formula	symmetry	theory	result
monoclinic K4AuBi	C2/c, No. 15	r²SCAN	principal EFG component V_zz at the Bi site 13.5 ×10²¹ V/m²; EFG asymmetry parameter η at the Bi site 0.32; magnitude of C_Q(Bi) 137 MHz; highest NQR transition frequency for Bi 22.7 MHz
orthorhombic Au2CuGa	Amm2, No. 38	r²SCAN	principal EFG component V_zz at the Cu site -1.06 ×10²¹ V/m²; EFG asymmetry parameter η at the Cu site 0.66; magnitude of C_Q(Cu) 5.63 MHz; highest NQR transition frequency for Cu 3.01 MHz; principal EFG component V_zz at the Ga site -3.55 ×10²¹ V/m²; EFG asymmetry parameter η at the Ga site 0.89
monoclinic TiPd2Au3	P2_1/m, No. 11	r²SCAN	principal EFG component V_zz at the Ti site 1.64 ×10²¹ V/m²; EFG asymmetry parameter η at the Ti site 0.89; magnitude of C_Q(Ti) 9.78 MHz; highest NQR transition frequency for Ti 1.92 MHz
monoclinic UBr3Cl	C2/m, No. 12	r2SCAN+rVV10	principal EFG component V_zz at the Cl site -5.49 ×10²¹ V/m²; EFG asymmetry parameter η at the Cl site 0.76; magnitude of C_Q(Cl) 10.9 MHz; highest NQR transition frequency for Cl 5.93 MHz
orthorhombic Mg14ZrSn	Amm2, No. 38	r²SCAN	principal EFG component V_zz at the Zr site 1.46 ×10²¹ V/m²; EFG asymmetry parameter η at the Zr site 0.95; magnitude of C_Q(Zr) 6.21 MHz; highest NQR transition frequency for Zr 1.66 MHz; principal EFG component V_zz at the Sn site -17.9 ×10²¹ V/m²; EFG asymmetry parameter η at the Sn site 0.34
Ca2Pt2Au	Immm	r²SCAN	principal EFG component V_zz at the Ca site -2.41 ×10²¹ V/m²; EFG asymmetry parameter η at the Ca site 0.69; magnitude of C_Q(Ca) 2.37 MHz; highest NQR transition frequency for Ca 0.483 MHz
La2YGaN	P4/mmm	r²SCAN	principal EFG component V_zz at the La site -24.6 ×10²¹ V/m²; EFG asymmetry parameter η at the La site 0.09; magnitude of C_Q(La) 122 MHz; highest NQR transition frequency for La 26.2 MHz; principal EFG component V_zz at the Y site -20.9 ×10²¹ V/m²; EFG asymmetry parameter η at the Y site 0.00
triclinic Sn(AsO4)(OH)	P-1, No. 2	r²SCAN	principal EFG component V_zz at the H site 3.55 ×10²¹ V/m²; EFG asymmetry parameter η at the H site 0.14; magnitude of C_Q(H) 0.245 MHz; highest NQR transition frequency for H 0.193 MHz; principal EFG component V_zz at the As site 3.72 ×10²¹ V/m²; EFG asymmetry parameter η at the As site 0.15
orthorhombic Cs2AgCuCl4	Fddd, No. 70	r2SCAN+rVV10	principal EFG component V_zz at the Cu site 1.57 ×10²¹ V/m²; EFG asymmetry parameter η at the Cu site 0.40; magnitude of C_Q(Cu) 8.37 MHz; highest NQR transition frequency for Cu 4.29 MHz; principal EFG component V_zz at the Cl site 6.51 ×10²¹ V/m²; EFG asymmetry parameter η at the Cl site 0.98
monoclinic KHg(SCN)3	P2_1/m, No. 11	r²SCAN	principal EFG component V_zz at the K site -1.26 ×10²¹ V/m²; EFG asymmetry parameter η at the K site 0.45; magnitude of C_Q(K) 1.83 MHz; highest NQR transition frequency for K 0.946 MHz
monoclinic Ag(NH3)I	P2_1/m, No. 11	r2SCAN+rVV10	principal EFG component V_zz at the I site 17.0 ×10²¹ V/m²; EFG asymmetry parameter η at the I site 0.99; magnitude of C_Q(I) 283 MHz; highest NQR transition frequency for I 75.1 MHz
tetragonal ZrNiRhSi2	I-4m2, No. 119	r²SCAN	principal EFG component V_zz at the Zr site 0.43 ×10²¹ V/m²; EFG asymmetry parameter η at the Zr site 0.18; magnitude of C_Q(Zr) 1.82 MHz; highest NQR transition frequency for Zr 0.543 MHz; principal EFG component V_zz at the Ni site 1.17 ×10²¹ V/m²; EFG asymmetry parameter η at the Ni site 0.18
Ti2RuS4	C2/m	r²SCAN	principal EFG component V_zz at the Ti site -2.39 ×10²¹ V/m²; EFG asymmetry parameter η at the Ti site 0.08; magnitude of C_Q(Ti) 14.3 MHz; highest NQR transition frequency for Ti 3.06 MHz; principal EFG component V_zz at the Ru site 4.31 ×10²¹ V/m²; EFG asymmetry parameter η at the Ru site 0.39
KSmTe2	R-3m	r2SCAN+rVV10	principal EFG component V_zz at the K site -0.76 ×10²¹ V/m²; EFG asymmetry parameter η at the K site 0.00; magnitude of C_Q(K) 1.10 MHz; highest NQR transition frequency for K 0.551 MHz; principal EFG component V_zz at the Te site -0.149 ×10²¹ V/m²; EFG asymmetry parameter η at the Te site 0.00
triclinic MgNiCo2O6	P-1, No. 2	r2SCAN+U	principal EFG component V_zz at the Mg site 1.38 ×10²¹ V/m²; EFG asymmetry parameter η at the Mg site 0.64; magnitude of C_Q(Mg) 6.66 MHz; highest NQR transition frequency for Mg 1.87 MHz; principal EFG component V_zz at the Ni site -2.04 ×10²¹ V/m²; EFG asymmetry parameter η at the Ni site 0.61
triclinic Na2HgIn2I6	P-1, No. 2	r2SCAN+rVV10	principal EFG component V_zz at the Na site 0.42 ×10²¹ V/m²; EFG asymmetry parameter η at the Na site 0.53; magnitude of C_Q(Na) 1.05 MHz; highest NQR transition frequency for Na 0.546 MHz; principal EFG component V_zz at the In site -16.4 ×10²¹ V/m²; EFG asymmetry parameter η at the In site 0.18